Computed values

AlInCaSe4 in I-4 (-2% biaxial strain in the (100) plane) was studied in DFT (PBEsol), where its mean electron mass equals 0.24 electron masses.